First-principles data

MoSe$_{2}$Cl$_{12}$ [Fdd2] | r2SCAN+U+rVV10 | density-of-states mass of conduction electrons: 7.3 m₀ | effective density of states at the conduction band edge at 300 K: 5e+20 cm⁻³ | ΔE to next CB (same spin): 0.00 eV | separation between E$_{c}$↑ and E$_{c}$↓: 1.07 eV | effective hole mass: 8.6 m₀ | m$_{h}$* (DOS): 6.0 m₀
CaRh$_{3}$Sn$_{2}$ [P6mm] | r2SCAN meta-GGA | maximum ρλ over the transport axes: 28.8 ×10⁻¹⁶ Ω m²
C$_{10}$H$_{10}$FNO$_{3}$S [P$\bar{1}$] | r2SCAN+rVV10 | density-of-states mass of conduction electrons: 5.9 m₀ | effective density of states at the conduction band edge at 300 K: 3.6e+20 cm⁻³ | energy offset of the second conduction band from the first: 0.17 eV | effective hole mass: 7.8 m₀ | m$_{h}$* (DOS): 8.6 m₀ | effective density of states in the valence band at 300 K: 6.3e+20 cm⁻³
La6RuRhIr2 [R3] | r2SCAN meta-GGA | volume-specific absorption cross-section σ$_{abs}$/V of a small sphere in H₂O (400–700 nm): 13 μm²/μm³ | volume-specific absorption cross-section σ$_{abs}$/V of a small sphere in H₂O (700–1350 nm): 5.4 μm²/μm³
MnBrF [P2$_{1}$/m] | r2SCAN+U+rVV10 | conduction-band effective mass: 0.42 m₀
SrCaMn(PO$_{4}$)$_{2}$ [P$\bar{1}$] | r2SCAN+U shifted to the HSE06 gap | refractive index at 589 nm in a direction 8° from the b axis: 1.68 | n(589 nm) at 40° from c: 1.69 | index of refraction at 589 nm along a principal axis tilted 46° from a: 1.70
ZnCm6Si2S14 [P3] | r2SCAN meta-GGA | in-plane (ab) hole effective mass: 4.6 m₀ | m$_{h}$* (∥ c): 2.6 m₀
ZrTiIr2Sb2 [Pm] | r2SCAN meta-GGA | valence-band separation E$_{v1}$ − E$_{v2}$: 0.00 eV
CsNp$_{2}$F$_{8}$ [C2/m] | r2SCAN meta-GGA | D(E$_{F}$) with spin-orbit interaction: 0.86 per eV per atom
Y2ZnGa3 [Imm2] | r2SCAN meta-GGA | volume-specific absorption cross-section σ$_{abs}$/V of a small sphere in H₂O (400–700 nm): 16 μm²/μm³ | volume-specific absorption cross-section σ$_{abs}$/V of a small sphere in H₂O (700–1350 nm): 6.7 μm²/μm³
Ni$_{4}$Rh$_{2}$Pt$_{3}$ [C2/m] | r2SCAN meta-GGA | minimum Ni–Pt interatomic distance: 2.55 Å | minimum Ni–Rh interatomic distance: 2.61 Å
LiCaBiF$_{6}$ [P$\bar{3}$1c] | r2SCAN shifted to the HSE06 gap+SOC | n$_{o}$(589 nm): 1.63 | c-axis refractive index at 589 nm: 1.62
K2Bi2SeS3 [P1] | r2SCAN shifted to the HSE06 gap+SOC | RI (long-wavelength limit): 2.66 | high-frequency dielectric constant: 7.05 | n at 589 nm: 3.25 | long-wavelength birefringence: 0.513 | birefringence at 589 nm: 0.953 | optical absorption edge at 1 μm⁻¹ (direct transitions only): 1.72 eV
SrZnAsBr [R$\bar{3}$m] | r2SCAN+rVV10 | density-of-states mass of conduction electrons: 0.46 m₀ | effective density of states at the conduction band edge at 300 K: 7.8e+18 cm⁻³ | energy offset of the second conduction band from the first: 1.01 eV | effective hole mass: 0.81 m₀ | m$_{h}$* (DOS): 2.1 m₀ | effective density of states in the valence band at 300 K: 7.4e+19 cm⁻³
Tutton salt Rb$_{2}$Mg(SO$_{4}$)$_{2}$·6H$_{2}$O | r2SCAN meta-GGA | r2SCAN gap without SOC: 5.86 eV
AcPt3Zn2 [P6/mmm] | r2SCAN meta-GGA | Fermi-level density of states: 0.32 per eV per atom